First-principles data

Bi1 Ce2 Rb3 Se6 in C2/m
functional: r²SCAN+rVV10
mean Bader effective charge Q$_{B}$ of Rb: 0.79 e
mean Bader effective charge Q$_{B}$ of Ce: 1.82 e
mean Bader effective charge Q$_{B}$ of Bi: 1.20 e
mean Bader effective charge Q$_{B}$ of Se: -1.20 e

Sr2Mg4GaSn3 in P-4m2
functional: r²SCAN
mean Bader effective charge Q$_{B}$ of Sr: 1.38 e
mean Bader effective charge Q$_{B}$ of Mg: 1.44 e
mean Bader effective charge Q$_{B}$ of Ga: -1.32 e
mean Bader effective charge Q$_{B}$ of Sn: -2.41 e

IrPt in R-3m
functional: r²SCAN
mean Bader effective charge Q$_{B}$ of Ir: 0.08 e
mean Bader effective charge Q$_{B}$ of Pt: -0.08 e

PbC$_{2}$O$_{4}$·2H$_{2}$O in Pnma
functional: r²SCAN+rVV10
mean Bader effective charge Q$_{B}$ of Pb: 1.53 e
mean Bader effective charge Q$_{B}$ of H: 0.61 e
mean Bader effective charge Q$_{B}$ of C: 1.76 e
mean Bader effective charge Q$_{B}$ of O: -1.25 e